| compound | space group | system | functional | result |
|---|---|---|---|---|
| monoclinic Zr2Hf2C3 | C2/c | - | PBEsol | ρel-ph (T = 300 K, lowest-resistivity direction) 16.53 micro-ohm cm; resistivity anisotropy ρ_max/ρ_min 1.39; resistivity due to phonon scattering at 77 K, calculated with Ziman's formula 1.67 micro-ohm cm; phonon-limited TCR at 300 K 0.475 % per K; electron mean free time in the Drude model at 300 K 23.5 fs; plasma frequency (PBEsol) 3.23 eV |
| rhombohedral ZnNiBa2 | R3m | - | r2SCAN+rVV10, with independent particles | extinction coefficient k of the film at 193 nm 1.06; film refractive index at 193 nm 0.96 |
| orthorhombic RuNi3Si2 | Pmc21 | - | isotropic Eliashberg theory in r2SCAN | superconducting Tc within the isotropic approximation to Eliashberg theory 0.0 K |
| tetragonal ZnCdMg2Se4 | I-42m | temperature: 300 | HSE06 | maximum directional lattice thermal conductivity κ_lat at T = 300 K (BTE with HSE06 force constants) 8.47 W m⁻¹ K⁻¹; average lattice thermal conductivity without isotope scattering at 300 K from the Boltzmann transport equation using HSE06 8.23 W m⁻¹ K⁻¹; HSE06-BTE ratio of four-phonon to total scattering for heat-conducting modes at T = 300 K 15.6 %; phonon mean free path at which the normalized cumulative κL reaches 0.5 (BTE with HSE06, T = 300 K) 115.6 nm; κph(300 K) along a from HSE06 Boltzmann transport calculations 8.47 W m⁻¹ K⁻¹; BTE-calculated LTC along the b axis at 300 K using HSE06 8.47 W m⁻¹ K⁻¹ |
| orthorhombic ZnCu2GeSe2S2 | Pmn21 | - | r2SCAN with independent particles and HSE06's gap | polarization anisotropy of the absorption onset 0.23 eV; IPA optical dielectric constant 7.64; theoretical maximum solar cell efficiency for a film 500 nm thick 28.1 %; α at λ = 589 nm 5.18 per μm |
| cubic Lu2O3 | Ia-3 | - | r2SCAN, averaged at 300 K, over all directions | ⟨mh*⟩ 3.72 m_0 |
| tetragonal Cu2Ni5Sb | I4/mmm | - | r2SCAN+rVV10 | compression modulus 200 GPa |
| orthorhombic Ti2SrO5 | Pmmn | temperature: 300 | Boltzmann equation in the hybrid HSE06 | direction-averaged lattice thermal conductivity κ_lat at 300 K from the HSE06 phonon BTE 6.25 W m⁻¹ K⁻¹; HSE06 Boltzmann-transport lattice thermal conductivity κl along the poorest-conducting direction at 300 K 4.03 W m⁻¹ K⁻¹; highest-to-lowest directional ratio of lattice thermal conductivity κl at 300 K obtained by solving the BTE with HSE06 2.32; avg. phonon linewidth/frequency (300 K, BTE, HSE06) 1.78 %; fractional contribution of the wave-like channel to κph at T = 300 K (BTE, HSE06 force constants) 5.70 % |